Calculated properties

[harmonic transition-state theory on r2SCAN+rVV10//rev-vdW-DF2] the reaction Ru(acac)2(CO)2* → Ru(acac)2(CO)* + CO* on Ru(0001) precovered with 12.6 Si per nm², 1.59 nm² cell, acac: acetylacetonate (remark: the same calculation in rev-vdW-DF2 missed its lab check on clean surfaces' barriers; the layer has a lower arrangement that the search missed; the search may have missed a lower arrangement of the layer; DFT didn't follow the whole path; may be too fast, as any rise to the separated fragments isn't counted): log10 of the reactive uptake coefficient per gas-surface collision at T = 300 °C = -5.3
[harmonic transition-state theory on RPBE//rev-vdW-DF2] the reaction Ir(Me-amd)(CO)2* → Ir(CO)2* + Me-amd* on Ir(111) precovered with 5.0 C2H5 per nm², 1.61 nm² cell, Me-amd: N,N'-dimethylacetamidinate (remark: the barrier may be far too high, as the path may not begin at the reactant's lowest pose; the saddle has no imaginary mode on a rigid slab; the saddle is mainly another motion than the bond's breaking; may be too fast, as any rise to the separated fragments isn't counted): log10 of the reactive uptake coefficient at 300 °C, excluding site blocking by the layer = -48.2
[harmonic transition-state theory on r2SCAN+rVV10//rev-vdW-DF2] the reaction AlH3(N(CH3)3)* → AlH3* + N(CH3)3* on Mo(110) precovered with 2.3 acac per nm², 1.75 nm² cell, acac: acetylacetonate (remark: the same calculation in rev-vdW-DF2 missed its lab check on clean surfaces' barriers; the layer has a lower arrangement that the search missed; only an estimate, as no saddle converged; may be too fast, as any rise to the separated fragments isn't counted): log10 of the reactive uptake coefficient at 300 °C, excluding site blocking by the layer = 0.0
[harmonic transition-state theory on RPBE//rev-vdW-DF2] reaction Rh(EtCp)(cod)* → Rh(cod)* + (EtCp)* on Rh(111) precovered with 5.7 CO per nm², 1.57 nm² cell, cod: 1,5-cyclooctadiene (remark: any barrier to entering the layer is left out; the saddle is mainly another motion than the bond's breaking; may be too fast, as any rise to the separated fragments isn't counted): log10 of the reactive uptake coefficient at 300 °C, excluding site blocking by the layer = -7.8
[harmonic transition-state theory on rev-vdW-DF2] SiH3Cl(ads) → SiH3(ads) + Cl(ads) on MoSi2(112) (tetragonal, Si termination, I precoverage 5.6 nm⁻²), 1.24 nm² cell (remark: this method missed its lab check on clean surfaces' barriers; the barrier may be too high, as the path starts above the reactants' lowest state; the surface itself rearranges; the layer rearranges into a higher form than its reference, and a lower one may exist; the search may have missed a lower arrangement of the layer): log10 of the reactive uptake coefficient at 300 °C, excluding site blocking by the layer = -14.8
[harmonic transition-state theory on RPBE//rev-vdW-DF2] the reaction Si3H8* → SiH3SiH2SiH2* + H* on Si-terminated IrSi(011) (axes b < a < c) precovered with 5.1 F per nm², 1.57 nm² cell (remark: any barrier to entering the layer is left out): log10 of the reactive uptake coefficient at 300 °C, excluding site blocking by the layer = -9.4
[harmonic transition-state theory on RPBE//rev-vdW-DF2] the reaction AlI3* → AlI2* + I* on Al-terminated Al3Ta(110) precovered with 8.6 Cl per nm², 1.4 nm² cell (remark: the layer has a lower arrangement that the search missed; the surface itself rearranges; counts from the reactant's rearranged layer; may include a further rebuilding of the surface; may be too fast, as any rise to the separated fragments isn't counted): log10 of the reactive uptake coefficient at 300 °C, excluding site blocking by the layer = -19.0
[harmonic transition-state theory on rev-vdW-DF2] the reaction Ni(tmeda)Cl2* → Ni(CH3N(CH2)CH2CH2N(CH3)CH3)Cl2* + H* on Ni/Si-terminated NiSi(111) precovered with 2.6 N(CH3)2 per nm², 1.54 nm² cell, tmeda: tetramethylethylenediamine (remark: this method missed its lab check on clean surfaces' barriers; the barrier may be too low, as DFT didn't follow the whole path; may be too fast, as any rise to the separated fragments isn't counted): log10 of the reactive uptake coefficient at 300 °C, excluding site blocking by the layer = -6.1